Si–O bond cleavage in Si(OH)3-OSi(OH)3 (a cluster model of SiO2) by HF2⁻ in aqueous solution, 1 further explicit water, etchant at 1 mol/L, associative path
functional: DLPNO-CCSD(T)/CBS//B3LYP-D4 plus ωB97M-V/SMD solvation
remark: this method missed its lab check; the change with temperature is unreliable; with so few waters the separated reactants lie too high, so the etchant seems too reactive
decadic logarithm of the Eyring–Polanyi rate per bond in s⁻¹ at 80 °C with etchant at 1 mol dm⁻³: 6.7

Si–Si hydrolysis of Si(SiH3)2(OH)-SiH3 (silicon cluster model, aqueous, HF-assisted), 3 further explicit waters, etchant at 1 mol/L, associative path
functional: r²SCAN-D4/SMD//B3LYP-D4
remark: this method missed its lab check; the change with temperature is unreliable
decadic logarithm of the Eyring–Polanyi rate per bond in s⁻¹ at 80 °C with etchant at 1 mol dm⁻³: -6.9

F⁻ attack on a NbO(OH)2-ONbO(OH)2 cluster representing Nb2O5 with Nb–O bond rupture in aqueous medium, 3 further explicit waters, etchant at 1 mol/L, a path on which the metal first binds the new group
functional: PBE0-D3(BJ)/SMD//B3LYP-D4
remark: this method missed its lab check; the change with temperature is unreliable; the metal has fewer neighbors than in many solids, so may react far more easily than its film; the metal may hold too few waters; ωB97M-V's barriers on metals are below measured ones; forms with a further bridge, which can be much lower, were left out
decadic logarithm of the Eyring–Polanyi rate per bond in s⁻¹ at 80 °C with etchant at 1 mol dm⁻³: 6.4

aqueous cleavage of the B-O bond of B(OH)2-OSi(OH)3 (a cluster model of borosilicate glass) by HF with HCl, 3 further explicit waters, etchant at 1 mol/L, its parts already together, associative path
functional: ωB97M-V/C-PCM//B3LYP-D4
remark: this method missed its lab check; the change with temperature is unreliable
log10 of the Eyring rate constant per bond (s⁻¹) at 80 °C and 1 M preassociated etchant: 5.9

Ge(SiH3)2(OH)-GeH3/H2O etch reaction (SiGe cluster model, Ge-Ge bond breaking, aqueous), 3 further explicit waters, in pure water, associative path
functional: r²SCAN-D4/SMD//B3LYP-D4
remark: this method missed its lab check; the change with temperature is unreliable; ωB97M-V's barriers for Ge and SiGe are far above those from measured etch rates
log10 of the per-bond transition state theory rate in s⁻¹ at 80 °C in pure H2O: -8.7
log10 of the per-bond transition state theory rate in s⁻¹ at 160 °C in pure H2O: -6.3

the aqueous cleavage of the Ge-O bond of Ge(OH)2F-OGe(OH)3 (a cluster model of GeO2) by HF, 3 further explicit waters, etchant at 1 mol/L, associative path
functional: ωB97M-V/C-PCM//B3LYP-D4
remark: this method missed its lab check; the change with temperature is unreliable
decadic logarithm of the Eyring–Polanyi rate per bond in s⁻¹ at 80 °C with etchant at 1 mol dm⁻³: 8.0

Si nitride Si-N scission by NH3 (Si(NH2)2(OH)-NHSiH3 cluster, aqueous phase), 3 further explicit waters, etchant at 1 mol/L, associative path
functional: ωB97M-V/C-PCM//B3LYP-D4
remark: this method missed its lab check; the change with temperature is unreliable; ωB97M-V's Si-N barriers are far below those from measured etch rates
decadic logarithm of the Eyring–Polanyi rate per bond in s⁻¹ at 80 °C with etchant at 1 mol dm⁻³: -4.0

aqueous oxidation of the Si-B bond of Si(OH)3-BH3⁻ (a cluster model of boron-doped silicon) by H2O2, 3 further explicit waters, etchant at 1 mol/L, one-step oxidation
functional: ωB97M-V/C-PCM//B3LYP-D4
remark: this method missed its lab check; the change with temperature is unreliable; B3LYP-D4 and ωB97M-V disagree, so the saddle may be misplaced; probably too high, as this functional overestimates saddles with a long O-O bond
decadic logarithm of the Eyring–Polanyi rate per bond in s⁻¹ at 80 °C with etchant at 1 mol dm⁻³: -8.6

aqueous cleavage of the Ti-N bond of Ti(NH2)3-NHTi(NH2)3 (a cluster model of a nitrogen-rich nitride of Ti) by H2O2 (keeping its O-O bond), 3 further explicit waters, etchant at 1 mol/L, a path on which the metal first binds the new group
functional: ωB97M-V/C-PCM//B3LYP-D4
remark: this method missed its lab check; the change with temperature is unreliable; another path, with a much lower barrier, may be taken instead; the metal has fewer neighbors than in many solids, so may react far more easily than its film; the metal may hold too few waters; ωB97M-V's barriers on metals are below measured ones; forms with a further bridge, which can be much lower, were left out
decadic logarithm of the Eyring–Polanyi rate per bond in s⁻¹ at 80 °C with etchant at 1 mol dm⁻³: 7.1

Si-Si bond oxidation by HOCl in water (silicon cluster model SiH(SiH3)2-SiH3), 3 further explicit waters, etchant at 1 mol/L, one-step oxidation
functional: PBE0-D3(BJ)/SMD//B3LYP-D4
remark: this method missed its lab check; the change with temperature is unreliable
decadic logarithm of the Eyring–Polanyi rate per bond in s⁻¹ at 80 °C with etchant at 1 mol dm⁻³: -2.2

H3PO4-assisted Si(NH2)F2-NHSiH3 + H2O reaction (aqueous Si–N cleavage, silicon nitride cluster model), 3 further explicit waters, etchant at 1 mol/L, associative path
functional: r²SCAN-D4/SMD//B3LYP-D4
remark: this method missed its lab check; the change with temperature is unreliable; probably overstates the barrier, as another protonated group would leave first; ωB97M-V's Si-N barriers are far below those from measured etch rates
decadic logarithm of the Eyring–Polanyi rate per bond in s⁻¹ at 80 °C with etchant at 1 mol dm⁻³: 4.2
decadic logarithm of the Eyring–Polanyi rate per bond in s⁻¹ at 160 °C with etchant at 1 mol dm⁻³: 5.1

the aqueous cleavage of the Si-O bond of Si(OSiH3)2(CH3)-OSiH3 (a cluster model of a low-k organosilicate) by HCl, 3 further explicit waters, etchant at 1 mol/L, its parts already together, direct path with no adduct
functional: ωB97M-V/C-PCM//B3LYP-D4
remark: this method missed its lab check; the change with temperature is unreliable
log10 of the Eyring rate constant per bond (s⁻¹) at 80 °C and 1 M preassociated etchant: -1.6

SiH-Si + OH⁻ reaction in water (Si–Si cleavage, (111)-like corner of the H-capped Si10 cage), 3 further explicit waters, etchant at 1 mol/L, direct path with no adduct
functional: PBE0-D3(BJ)/SMD//B3LYP-D4
remark: this method missed its lab check; the change with temperature is unreliable
decadic logarithm of the Eyring–Polanyi rate per bond in s⁻¹ at 80 °C with etchant at 1 mol dm⁻³: 1.0

aqueous cleavage of the Si-H bond of Si(OSiH3)(SiH3)(OH)-H (a cluster model of silicon with oxygen) by OH⁻, 3 further explicit waters, etchant at 1 mol/L, associative path
functional: r²SCAN-D4/SMD//B3LYP-D4
remark: this method missed its lab check; the change with temperature is unreliable
decadic logarithm of the Eyring–Polanyi rate per bond in s⁻¹ at 80 °C with etchant at 1 mol dm⁻³: 6.9

the aqueous cleavage of the Si-H bond of SiH(SiH3)2-H (a cluster model of silicon) by H2F3⁻, 3 further explicit waters, etchant at 1 mol/L, associative path
functional: r²SCAN-D4/SMD//B3LYP-D4
remark: this method missed its lab check; the change with temperature is unreliable
decadic logarithm of the Eyring–Polanyi rate per bond in s⁻¹ at 80 °C with etchant at 1 mol dm⁻³: 1.7

aqueous cleavage of the Si-C bond of Si(OH)3-CH2SiH3 (a cluster model of SiC or SiCO) by F⁻ with NH4⁺, 3 further explicit waters, etchant at 1 mol/L, its parts already together, associative path
functional: PBE0-D3(BJ)/SMD//B3LYP-D4
remark: this method missed its lab check; the change with temperature is unreliable
log10 of the Eyring rate constant per bond (s⁻¹) at 80 °C and 1 M preassociated etchant: -8.6

cleavage of the Si–C bond in Si(CH3)3-CH3, a molecular model of low-k organosilicate glass, by the F⁻ ion in water, 3 further explicit waters, etchant at 1 mol/L, direct path with no adduct
functional: PBE0-D3(BJ)/SMD//B3LYP-D4
remark: this method missed its lab check; the change with temperature is unreliable; B3LYP-D4 and ωB97M-V disagree, so the saddle may be misplaced
decadic logarithm of the Eyring–Polanyi rate per bond in s⁻¹ at 80 °C with etchant at 1 mol dm⁻³: -18.7

the aqueous cleavage of the Al-O bond of AlF2(H2O)-OAl(OH)2(H2O) (a cluster model of Al2O3) by HF with H3O⁺, 3 further explicit waters, etchant at 1 mol/L, its parts already together, a path on which the metal first binds the new group
functional: ωB97M-V/C-PCM//B3LYP-D4
remark: this method missed its lab check; the change with temperature is unreliable; the metal has fewer neighbors than in many solids, so may react far more easily than its film; the metal may hold too few waters; ωB97M-V's barriers on metals are below measured ones; forms with a further bridge, which can be much lower, were left out
log10 of the Eyring rate constant per bond (s⁻¹) at 80 °C and 1 M preassociated etchant: 5.6

the aqueous cleavage of the Sn-O bond of Sn(OH)3-OSn(OH)3 (a cluster model of SnO2) by OH⁻, 2 further explicit waters, etchant at 1 mol/L, hydrolysis
functional: LC-ωPBE-D3(BJ)/SMD//B3LYP-D4
remark: this method missed its lab check; the change with temperature is unreliable; the metal has fewer neighbors than in many solids, so may react far more easily than its film; the metal may hold too few waters; ωB97M-V's barriers on metals are below measured ones; forms with a further bridge, which can be much lower, were left out
decadic logarithm of the Eyring–Polanyi rate per bond in s⁻¹ at 80 °C with etchant at 1 mol dm⁻³: 5.6

Si–O bond cleavage in Si(OH)2F-OSiH3 (a cluster model of SiO2) by HF2⁻ in aqueous solution, 3 further explicit waters, etchant at 1 mol/L, associative path
functional: LC-ωPBE-D3(BJ)/SMD//B3LYP-D4
remark: this method missed its lab check; the change with temperature is unreliable
decadic logarithm of the Eyring–Polanyi rate per bond in s⁻¹ at 80 °C with etchant at 1 mol dm⁻³: 4.4

aqueous reaction Si(NHSiH3)2(NH2)-NHSiH3 + F⁻ (Si–N cleavage, SiN_x cluster model), 3 further explicit waters, etchant at 1 mol/L, associative path
functional: ωB97M-V/C-PCM//B3LYP-D4
remark: this method missed its lab check; the change with temperature is unreliable; ωB97M-V's Si-N barriers are far below those from measured etch rates
decadic logarithm of the Eyring–Polanyi rate per bond in s⁻¹ at 80 °C with etchant at 1 mol dm⁻³: -0.8

HF attack on a GeH(SiH3)F-SiH3 cluster representing SiGe with Ge–Si bond rupture in aqueous medium, 3 further explicit waters, etchant at 1 mol/L, associative path
functional: r²SCAN-D4/SMD//B3LYP-D4
remark: this method missed its lab check; the change with temperature is unreliable; ωB97M-V's barriers for Ge and SiGe are far above those from measured etch rates
decadic logarithm of the Eyring–Polanyi rate per bond in s⁻¹ at 80 °C with etchant at 1 mol dm⁻³: -10.3

B–O bond cleavage in B(OH)2-OB(OH)2 (a cluster model of B2O3) by OH⁻ in aqueous solution, 3 further explicit waters, etchant at 1 mol/L, associative path
functional: PBE0-D3(BJ)/SMD//B3LYP-D4
remark: this method missed its lab check; the change with temperature is unreliable
decadic logarithm of the Eyring–Polanyi rate per bond in s⁻¹ at 80 °C with etchant at 1 mol dm⁻³: 6.5

rupture of the Si–F bond on acid (H3O⁺) hydrolysis of Si(OH)F2-F in water, 3 further explicit waters, etchant at 1 mol/L, associative path
functional: DLPNO-CCSD(T)/CBS//B3LYP-D4 plus ωB97M-V/SMD solvation
remark: this method missed its lab check; the change with temperature is unreliable; probably too high, as the hydronium must stay beside the bond
decadic logarithm of the Eyring–Polanyi rate per bond in s⁻¹ at 80 °C with etchant at 1 mol dm⁻³: -2.3
decadic logarithm of the Eyring–Polanyi rate per bond in s⁻¹ at 160 °C with etchant at 1 mol dm⁻³: -1.4

oxidation of the Ge–Si bond in the SiGe cluster model Ge(SiH3)2F-SiH3 by HO2⁻ in water, 3 further explicit waters, etchant at 1 mol/L, multistep oxidation
functional: LC-ωPBE-D3(BJ)/SMD//B3LYP-D4
remark: this method missed its lab check; the change with temperature is unreliable; ωB97M-V's barriers for Ge and SiGe are far above those from measured etch rates
decadic logarithm of the Eyring–Polanyi rate per bond in s⁻¹ at 80 °C with etchant at 1 mol dm⁻³: 1.7

Ge–Ge bond-breaking reaction between HF2⁻ and GeH(GeH3)(SiH3)-GeH3, a cluster model for SiGe, in water, 3 further explicit waters, etchant at 1 mol/L, direct path with no adduct
functional: ωB97M-V/C-PCM//B3LYP-D4
remark: this method missed its lab check; the change with temperature is unreliable; ωB97M-V's barriers for Ge and SiGe are far above those from measured etch rates
decadic logarithm of the Eyring–Polanyi rate per bond in s⁻¹ at 80 °C with etchant at 1 mol dm⁻³: -11.8

aqueous reaction SiF3-NHSi(OH)3 + HF + H3O⁺ (Si–N cleavage, silicon nitride cluster model), 3 further explicit waters, etchant at 1 mol/L, its parts already together, associative path
functional: ωB97M-V/C-PCM//B3LYP-D4
remark: this method missed its lab check; the change with temperature is unreliable; ωB97M-V's Si-N barriers are far below those from measured etch rates
log10 of the Eyring rate constant per bond (s⁻¹) at 80 °C and 1 M preassociated etchant: 4.4

F⁻ attack on a GeCl(OH)2-OGeH3 cluster representing GeO2 with Ge–O bond rupture in aqueous medium, 3 further explicit waters, etchant at 1 mol/L, associative path
functional: r²SCAN-D4/SMD//B3LYP-D4
remark: this method missed its lab check; the change with temperature is unreliable
decadic logarithm of the Eyring–Polanyi rate per bond in s⁻¹ at 80 °C with etchant at 1 mol dm⁻³: 5.5

Ge–Si bond cleavage in Ge(GeH3)2(OH)-SiH3 (a cluster model of SiGe) by OH⁻ in aqueous solution, 3 further explicit waters, etchant at 1 mol/L, associative path
functional: r²SCAN-D4/SMD//B3LYP-D4
remark: this method missed its lab check; the change with temperature is unreliable; ωB97M-V's barriers for Ge and SiGe are far above those from measured etch rates
decadic logarithm of the Eyring–Polanyi rate per bond in s⁻¹ at 80 °C with etchant at 1 mol dm⁻³: -1.3

the aqueous cleavage of the Ge-F bond of Ge(OH)3-F by H2O2 (keeping its O-O bond), 3 further explicit waters, etchant at 1 mol/L, associative path
functional: PBE0-D3(BJ)/SMD//B3LYP-D4
remark: this method missed its lab check; the change with temperature is unreliable
decadic logarithm of the Eyring–Polanyi rate per bond in s⁻¹ at 80 °C with etchant at 1 mol dm⁻³: 3.8

aqueous cleavage of the Si-B bond of SiH2(OH)-BH3⁻ (a cluster model of boron-doped silicon) by water, 3 further explicit waters, in pure water, direct path with no adduct
functional: ωB97M-V/C-PCM//B3LYP-D4
remark: this method missed its lab check; the change with temperature is unreliable
log10 of the per-bond transition state theory rate in s⁻¹ at 80 °C in pure H2O: -9.7
log10 of the per-bond transition state theory rate in s⁻¹ at 160 °C in pure H2O: -7.0

aqueous cleavage of the Sn-O bond of Sn(CH3)(OH)2-OSn(OH)2CH3 (a cluster model of a tin-oxo resist) by OH⁻, 3 further explicit waters, etchant at 1 mol/L, hydrolysis
functional: r²SCAN-D4/SMD//B3LYP-D4
remark: this method missed its lab check; the change with temperature is unreliable; rough, as its top isn't a saddle; the metal has fewer neighbors than in many solids, so may react far more easily than its film; the metal may hold too few waters; ωB97M-V's barriers on metals are below measured ones; forms with a further bridge, which can be much lower, were left out
decadic logarithm of the Eyring–Polanyi rate per bond in s⁻¹ at 80 °C with etchant at 1 mol dm⁻³: 8.0